Computed values

## Ti$_{2}$GeSi (space group No. 11)
r²SCAN results
bulk modulus: 145 GPa

## Ag8Cu8Al15TcS32 (space group P-4)
r²SCAN results
bulk modulus: 81 GPa

## TiW$_{3}$ (space group No. 225)
r²SCAN results
bulk modulus: 262 GPa

## NbPd$_{2}$Pt (space group No. 119)
r²SCAN results
bulk modulus: 237 GPa